Computed values

PBE run on C1 Cr1 Li1 (space group F-43m) finished: largest atomic moment = 1.72 μB, magnetisation = 0.79 T, size of the spin polarisation at Fermi level = 7 %, lead of parallel spins over the best other order = 56 meV per magnetic atom
r²SCAN run on Ca5 N10 Ti2 (space group I4/mmm) finished: largest atomic moment = 0.32 μB, magnetisation = 0.10 T, size of the spin polarisation at Fermi level = 88 %
r2SCAN+U run on F2 Hf1 Ni1 O2 (space group I4_1md) finished: largest atomic moment = 1.73 μB, magnetisation = 0.00 T, lead of parallel spins over the best other order = -3.3 meV per magnetic atom
r²SCAN run on Li3 Mn1 Ni4 O8 (space group P1) (remark: the magnetic order is undecided) finished: largest atomic moment = 2.52 μB, lead of parallel spins over the best other order = -58 meV per magnetic atom
r²SCAN run on Eu1 F6 Si1 (space group R-3m) (remark: the magnetic order is undecided) finished: largest atomic moment = 6.87 μB, magnetisation = 0.87 T, lead of parallel spins over the best other order = 0.0 meV per magnetic atom
r2SCAN+rVV10 run on 2H-LaBr2 (space group P63/mmc) finished: largest atomic moment = 0.34 μB, magnetisation = 0.00 T, lead of parallel spins over the best other order = -2 meV per magnetic atom
PBE run on Li2FeN (space group P6/mmm) finished: largest atomic moment = 2.19 μB, magnetisation = 0.00 T, size of the spin polarisation at Fermi level = 0.0 %, lead of parallel spins over the best other order = -285 meV per magnetic atom
r2SCAN+U+rVV10 run on brownmillerite Ca2MnFeO5 finished: largest atomic moment = 3.66 μB, magnetisation = 0.00 T, lead of parallel spins over the best other order = -122 meV per magnetic atom
r²SCAN run on B4 C7 Gd7 Ni2 (space group I4/mmm) finished: largest atomic moment = 6.97 μB, magnetisation = 2.04 T, size of the spin polarisation at Fermi level = 48 %, lead of parallel spins over the best other order = 2 meV per magnetic atom
PBE run on Ba1 Cr1 F7 Ni1 (space group Imma) finished: largest atomic moment = 2.35 μB, magnetisation = 0.08 T, lead of parallel spins over the best other order = -18 meV per magnetic atom
r2SCAN+U run on ilmenite-type ZnMnO3 finished: largest atomic moment = 2.65 μB, magnetisation = 0.72 T, lead of parallel spins over the best other order = 5 meV per magnetic atom
r2SCAN+U+rVV10 run on Cl6 Cr2 Fe1 (space group Pnnm) finished: largest atomic moment = 3.56 μB, magnetisation = 0.24 T, lead of parallel spins over the best other order = -25 meV per magnetic atom
PBE run on Au2 Eu1 In1 (space group Cmcm) finished: largest atomic moment = 6.73 μB, magnetisation = 0.00 T, size of the spin polarisation at Fermi level = 0.0 %, lead of parallel spins over the best other order = -7 meV per magnetic atom
r2SCAN+rVV10 run on Ag1 Fe1 K1 Te2 (space group I-4m2) finished: largest atomic moment = 3.33 μB, magnetisation = 0.00 T
r²SCAN run on Au1 Eu2 H1 Pd5 (space group Pmmm) finished: largest atomic moment = 6.58 μB, magnetisation = 1.05 T, size of the spin polarisation at Fermi level = 86 %, lead of parallel spins over the best other order = 7 meV per magnetic atom
r2SCAN+U run on Co1 O1 (space group P4_2/mnm) finished: largest atomic moment = 2.45 μB, magnetisation = 0.00 T, lead of parallel spins over the best other order = -54 meV per magnetic atom; vs experiment: Co1 O1 (rock salt, Fm-3m): ordered moment = 3.8 μB (for Co)
r²SCAN run on B2 Ba1 C1 Ir2 (space group I4/mmm) finished: largest atomic moment = 0.07 μB, magnetisation = 0.04 T, size of the spin polarisation at Fermi level = 12 %
r2SCAN+U run on CsNiO2 (space group C2/m) (remark: the magnetic order is undecided) finished: largest atomic moment = 0.82 μB, magnetisation = 0.13 T, lead of parallel spins over the best other order = -0.3 meV per magnetic atom
r²SCAN run on Gd1 La1 O3 (space group P3m1) finished: largest atomic moment = 6.85 μB, magnetisation = 0.00 T, lead of parallel spins over the best other order = -1.4 meV per magnetic atom
r2SCAN+U run on Fe1 O7 Os1 Sr3 (space group I4mm) finished: largest atomic moment = 3.84 μB, magnetisation = 0.00 T
r²SCAN run on K2 Mn1 O2 (space group Ibam) finished: largest atomic moment = 3.79 μB, magnetisation = 0.00 T, lead of parallel spins over the best other order = -217 meV per magnetic atom
r2SCAN+U run on Cr3 Mn3 O8 (space group C2/m) finished: largest atomic moment = 3.97 μB, magnetisation = 0.23 T, lead of parallel spins over the best other order = -26 meV per magnetic atom
r2SCAN+U run on Ca1 Co1 O3 (space group P2_1/c) (remark: the magnetic order is undecided) finished: largest atomic moment = 2.38 μB, magnetisation = 0.65 T, lead of parallel spins over the best other order = 0.0 meV per magnetic atom
r²SCAN run on Fe1 Ni2 S4 (space group Fd-3m) finished: largest atomic moment = 3.18 μB, magnetisation = 0.19 T, size of the spin polarisation at Fermi level = 58 %, lead of parallel spins over the best other order = 131 meV per magnetic atom